Computed values

Crystal & System & Theory & Remark & Ni 2p3/2 core-level binding energy (CLBE, Fermi-level reference, aligned to one measured peak) [eV] \\
\hline
pristine Ni(111) & surface Ni atom (bonded to 9 Ni, and to Cl of the adsorbate; level with the adsorbate-free surface's top heavy atom; one of 7 alike) beside the adsorbed product of the step MoCl5 → MoCl4* + Cl*, coverage 1.20 per nm² & PBEsol ΔSCF on r2SCAN+rVV10 geometries & its lab check passed, but had no case like this; its calibration, in a metal, may not carry over; the product may have lower forms; about the mean of a spin-split line & 851.66 \\